First-principles data

Crystal	System	Theory	Remark	Harmonic wavenumber [cm-1]
OH-terminated α-cristobalite SiO$_2$(101) with 4.9 single Si-OH groups per nm²	band of the rock of CH3 bonded to N (mixed with the bend of OH bonded to Si; the higher in wavenumber of 2 such; one mode per cell) at the reacting site after the step O-HfCl3* + MeNH2 → O-HfCl2(NHMe)* + HCl (earlier: HfCl4 binds at O-H and loses Cl as HCl), lateral cell size 1.6 nm²	rev-vdW-DF2	such values missed their lab check in r2SCAN+rVV10; the product may have lower forms	1090